SiMe4 adsorbed on fluorinated anatase TiO2(101), with 5.2 terminal F and 5.2 bridging F per nm² (coverage 0.86 per nm², intact) was studied in r2SCAN+rVV10, where its closest nonbonded contact between adsorbate H and surface F equals 2.52 Å.